amorphous In-Ga-O with In:Ga = 1:5, O atom (neighbours Ga at 1.88 Å (which has 5 O), Ga at 1.88 Å (5 O), Ga at 1.97 Å (5 O)), pristine structure from quench run 4, 1 eV line broadening, absolute energy scale set by the measured peak of ZnO; r2SCAN with half a core hole (remark: such values missed their lab check; a learned potential made the glass); oxygen K-edge photoabsorption onset (defined by σ reaching 0.25 Mb): 532.73 eV; center of gravity of the O K-edge absorption from 528 to 548 eV: 539.44 eV; photon energy of the 1st of 3 absorption maxima at the oxygen K edge: 535.5 eV; O K-edge NEXAFS peak energy (2nd peak out of 3): 539.8 eV; oxygen K-edge NEXAFS peak position (3rd peak out of 3): 543.7 eV
alpha-Al2O3, V_O–C_Al, total magnetization (μB): 0 for q = +3, 1 for q = +2, metastable minimum for q = +2; HISS (remark: it has rearranged away from the named sites; one charge is never the lowest (negative U); an unsure charge correction; this method missed its lab check); (+2/+3) triple donor level above the valence band: 4.76 eV; (+2/+3) triple donor level below the conduction band: 4.69 eV
InAlP2 [P-4m2], Ir on In's site; DD-RSH-CAM; shortest Ir–P separation, defect charge -1: 2.29 angstrom; Ir off-site displacement, q = -1: 0.02 angstrom; shortest Ir–P separation, defect charge -2: 2.33 angstrom; Ir off-site displacement, q = -2: 0.03 angstrom
Mo2C [Pbcn], S trapped at a vacancy of Mo, S at Mo vacancy, 4 Mo and 2 C neighbours, host C displaced off lattice sites, vacancy formation included, S from H2S releasing H2, elemental Mo reference; PBEsol on rescaled r2SCAN geometries (remark: not checked against measurements); solution energy without ZPE correction: 2.81 eV; zero-point-corrected dissolution energy (zero-point term from r²SCAN): 2.72 eV
C [Fd-3m], Mg on C's site next to N on C's site, in its lowest form at each charge; DD-r2SCAN; (0/+1) donor level above the valence band: 1.44 eV; pressure coefficient of the (+1/0) charge transition level with respect to the valence band edge: 0 meV/GPa; shift per unit pressure of the (+1/0) trap depth measured from the conduction band edge, EC − ET: 5 meV/GPa
GaAs, Ga_As–Be_Ga, charge -1, atom: As with 1 Be at 2.21 Å and 3 Ga at 2.46 to 2.47 Å, 2.2 Å from the defect; r2SCAN ΔSCF (remark: such values missed their lab check; one k-point can split like atoms by about 0.3 eV); As 3d core-level shift relative to the perfect crystal: -0.28 eV; initial-state contribution to the As 3d core-level shift relative to the perfect crystal: -0.32 eV; ΔEB(As 3d) due to final-state effects (vs. the pristine host): 0.04 eV
A-La2O3, Hf_La–Al_La, in the q = -1 charge state; r2SCAN (remark: such values missed their lab check); mean initial-state O 1s binding energy shift of 2 atoms at 4.1 Å from the defect centre, relative to the pristine crystal: -0.41 eV; O 1s EB(defective) − EB(pristine) in the initial-state picture for an atom 5.3 Å from the defect centre: -0.30 eV
GaN, Mn_Ga–Li_Ga, charge 0, spin 1, about Cs symmetry, nucleus: Ga with 4 N at 1.93 to 2.01 Å, 3.2 Å from the atom with the most spin, mean of 2 alike; DD-PBE0 on HSE06 geometries (remark: the isotropic part lacks core polarization); Fermi contact term for ⁶⁹Ga: 25.7 MHz; ⁶⁹Ga anisotropic hyperfine parameter b (A∥ = a + 2b): 2.09 MHz
amorphous HfO2 with 6.7 OH per nm², then modified (added HCl: 6.7 per nm²), recoil ejection of H3O from the surface, 3.361 eV recoil of H3O as a whole along the outward surface normal, no covalent bonds to the surface, O 0.41 Å below the highest atom, 1.19 nm² cell, 0 K, single trajectory; r2SCAN molecular dynamics (remark: may be off, as the trajectory didn't conserve energy well; a learned potential made the glass); increase in potential energy at t = 8.8 fs: 0.25 eV; increase in potential energy at t = 18.9 fs: 0.81 eV; increase in potential energy at t = 29.31 fs: 1.28 eV; increase in potential energy at t = 43.31 fs: 1.65 eV; increase in potential energy at t = 66.65 fs: 1.64 eV; increase in potential energy at t = 86.06 fs: 1.64 eV
diffusion of the pair of substitutional Ti and a vacancy on Al sites along the (211) twin boundary in θ-CuAl2; PBEsol (remark: not checked against measurements; a lower path may exist); migration barrier along [01-1]: 1.29 eV; migration barrier in the plane, perpendicular to [01-1]: 1.29 eV; excess migration barrier over bulk for the easiest direction: -0.10 eV; migration barrier in the easiest direction minus the bulk's, plus the segregation energy: -0.41 eV
VSi2 [P6222], randomly placed Si vacancies, defect concentration 9% on the Si sublattice, 5.8 per 100 sites overall, FM starting configuration; PBEsol; smallest nearest-neighbour separation between vanadium atoms: 2.90 angstrom; minimum V–Si nearest-neighbor distance: 2.40 angstrom; smallest nearest-neighbour separation between silicon atoms: 2.39 angstrom
the reaction N2O* → NO* + N* on Mo(110) precovered with 1.8 CH2CHCHCH2 per nm², 1.12 nm² cell; harmonic transition-state theory on RPBE//rev-vdW-DF2 (remark: the layer has a lower arrangement that the search missed; the layer rearranges into a higher form than its reference, and a lower one may exist); log10 of the reactive uptake coefficient at 300 °C, excluding site blocking by the layer: 0.0
gaseous AlMe(acac), name: (acetylacetonato)(methyl)aluminium; binary-encounter-Bethe (BEB) theory on G0W0 levels//ωB97X-D3(BJ) (remark: not checked against measurements); k_ion (Maxwellian electrons, kBT = 2 eV): 1.3e-15 m³/s; k_ion (Maxwellian electrons, kBT = 3 eV): 7e-15 m³/s; k_ion (Maxwellian electrons, kBT = 5 eV): 3.5e-14 m³/s; k_ion (Maxwellian electrons, kBT = 10 eV): 1.6e-13 m³/s
NiAl3 [Pnma], D0_11 (Fe3C-type), axes ordered c < a < b, relaxed shear in the (010)[001] system; r2SCAN; τ_true(γ = 1.4%): 1.27 GPa; τ_true(γ = 3.5%): 3.15 GPa; τ_true(γ = 7%): 5.89 GPa; τ_true(γ = 10.5%): 7.71 GPa; τ_true(γ = 14%): 8.93 GPa; τ_true(γ = 15.8%): 9.20 GPa
MgO, Os_Mg defect, charge +1, spin 1/2, about D4h symmetry, nucleus: Mg with 6 O at 2.07 to 2.13 Å, 3.02 Å from the atom with the most spin, mean of 4 alike; DD-PBE0 on HSE06 geometries (remark: the isotropic part lacks core polarization); A_iso(²⁵Mg): -1.15 MHz; axial component b of the ²⁵Mg hyperfine tensor (A∥ = A_iso + 2b): -0.17 MHz
interstitial H near the interface of HfO2/SiO2 on Si(001), 2.8 Å into the amorphous SiO2 from interface 3, the second interface of SiO2 with HfO2, bonded to 1 O at charge +1, bonded to 1 Hf at charge -1; TASK (remark: one site in one model; the same calculation in HSE06 missed its lab check); defect level (+1/-1) above EV of silicon: 0.17 eV